DFT results

1. Hf(N(CH3)2)3(NH2)Cp adsorbed on Hf/N-terminated HfN(100): rev-vdW-DF2 shortest bond from adsorbate Hf to surface N 2.35 Å, shortest bond from adsorbate Hf to surface Hf 3.42 Å, shortest bond from adsorbate N to surface Hf 2.25 Å, longest Hf-N bond length within the adsorbate 2.68 Å, longest C-N bond length within the adsorbate 1.48 Å, longest Hf-C bond length within the adsorbate 2.65 Å